At the r2SCAN level, a (100) slab of Mn3O13P3 [P2_1/m, #11] (terminated by O over MnO2) shows a tensile surface stress τ averaged over in-plane directions of 0.8 N/m. At the r²SCAN+rVV10 level, a (201) slab of GaP3Sr3 [Cmce, #64] (terminated by Sr over P, P, Sr and Ga) shows a tensile surface stress τ averaged over in-plane directions of 0.6 N/m. At the r2SCAN level, a (110) slab of BaMn3O6 [C2/m, #12] (terminated by BaO over 2 O) shows a tensile surface stress τ averaged over in-plane directions of 1.9 N/m. At the r²SCAN+rVV10 level, the (010) surface of Sn4Te3Se [Cmmm] (ending in half a plane of Sn2Te2 over Sn2TeSe) shows a tensile surface stress τ averaged over in-plane directions of 0.4 N/m. At the r2SCAN level, a (010) slab of AsCoS [Pmn2_1, #31] (terminated by S over Co) shows a tensile surface stress τ averaged over in-plane directions of -0.4 N/m. At the r2SCAN level, a (103) slab of As2BaCu2 [I4/mmm, #139] (terminated by Cu over As) shows a tensile surface stress τ averaged over in-plane directions of 0.4 N/m. At the r2SCAN level, the (010) surface of SrRh2Ga2 [Fddd] (ending in Ga over SrRh2) shows a tensile surface stress τ averaged over in-plane directions of 1.8 N/m. According to r2SCAN, a (010) slab of O5PbTi2 [Pmmn, #59] (terminated by O over Ti, O and PbO) has a tensile surface stress τ averaged over in-plane directions of 2.6 N/m.